First-principles data

Calculations on rhombohedral InBPAs (space group R3m) with MACE-MPA-0 (machine-learned potential) yield a formation energy of 0.13 eV per atom. Calculations on Ba2TiPbO6 (space group Amm2) with PBEsol yield a formation energy of -2.51 eV per atom. With PBEsol, we obtain for monoclinic Cu3Al4 (space group C2/m) a formation energy of -0.14 eV per atom. With PBE, we obtain for ZrTi3Si4 (space group Cmc21) a formation energy of -0.79 eV per atom. Calculations on WCrGe2Si2 (space group Amm2) with MACE-MPA-0 (machine-learned potential) yield a formation energy of -0.09 eV per atom. With PBEsol, we obtain for Mg2N2O7 (space group C2/m) a formation energy of -0.98 eV per atom. With PBEsol, we obtain for trigonal GePbCSn (space group P3m1) a formation energy of 0.67 eV per atom. With optB88-vdW, we obtain for cubic LiPt2Sn (space group Fm-3m) a formation energy of -0.60 eV per atom. Calculations on tetragonal PbSn2O3 (space group P4/nmm) with rev-vdW-DF2 yield a formation energy of -1.37 eV per atom. With r2SCAN, we obtain for cubic ordered Sn0.125Ge0.875 (space group P-43m) a formation energy of 0.03 eV per atom. Calculations on tetragonal TaVSe5 (space group I4mm) with r2SCAN (remark: doubtful: it includes the strain energy of another functional's geometry) yield a formation energy of -0.30 eV per atom. With r2SCAN, we obtain for tetragonal InAgO (space group P-42m) a formation energy of -0.30 eV per atom. With LDA, we obtain for hexagonal B2NP (space group P-6m2) a formation energy of 0.08 eV per atom. With r2SCAN, we obtain for orthorhombic Cu2C (space group Pnnm) (remark: doubtful: it includes the strain energy of another functional's geometry) a formation energy of 0.84 eV per atom. Calculations on tetragonal SnZnO2 (space group P4/nmm) with SCAN (remark: doubtful: it includes the strain energy of another functional's geometry) yield a formation energy of -1.31 eV per atom. With PET-MAD-S 1.6 (machine-learned potential), we obtain for orthorhombic ordered In0.5Ga0.5As0.5Sb0.5 (space group Pmm2) a formation energy of -0.28 eV per atom. Calculations on monoclinic ordered Al0.5Ga1.5O3 (space group Cm) with PBE yield a formation energy of -2.12 eV per atom. With PET-OMAD-S (machine-learned potential), we obtain for tetragonal Ta4BC (space group I422) a formation energy of -0.38 eV per atom. With r2SCAN, we obtain for tetragonal ScHf2TaO8 (space group I-4) a formation energy of -3.65 eV per atom. With PBEsol, we obtain for Li2VSe2 (space group P-4m2) a formation energy of -0.76 eV per atom. Calculations on orthorhombic PbTiO2Te (space group Pmm2) with r2SCAN (remark: doubtful: it includes the strain energy of another functional's geometry) yield a formation energy of -1.64 eV per atom. Calculations on tetragonal TiCrRu2N2 (space group P4mm) with PET-OMat-S (machine-learned potential) yield a formation energy of 0.10 eV per atom. Calculations on GeO2 (space group I41/amd) with PBE yield a formation energy of -1.40 eV per atom. In the lab, GeO2 (amorphous) shows a formation enthalpy of -128.4 kcal/mol (298 K). With PBE, we obtain for Zr3O (space group P6322) a formation energy of -1.39 eV per atom. With rev-vdW-DF2, we obtain for hexagonal Al2B2N3As (space group P-6m2) a formation energy of -0.18 eV per atom. Calculations on monoclinic ordered SnS0.25Se0.75 (space group Pm) with rev-vdW-DF2 yield a formation energy of -0.50 eV per atom. Calculations on orthorhombic PbSnSTe (space group Pmm2) with SCAN (remark: doubtful: it includes the strain energy of another functional's geometry) yield a formation energy of -0.33 eV per atom. Calculations on a sheet of Zr3SSe2Te3 with MACE-MPA-0 (machine-learned potential) (remark: doubtful: it includes the strain energy of another functional's geometry) yield a formation energy of -1.15 eV per atom. With MACE-MPA-0 (machine-learned potential), we obtain for GeBiSbS4 (space group I-4m2) a formation energy of -0.17 eV per atom. With PBE, we obtain for monoclinic Pt3Zn3Ge2 (space group Pm) (remark: doubtful: it includes the strain energy of another functional's geometry) a formation energy of -0.30 eV per atom. Calculations on Y2GeSiO7 (space group C2/m) (C2/m order with 0% unlike pairs) with SevenNet-l3i5+D3(BJ) (machine-learned potential) yield a formation energy of -2.97 eV per atom. Calculations on rhombohedral NiAgCu4 (space group R-3m) with PBEsol yield a formation energy of 0.52 eV per atom.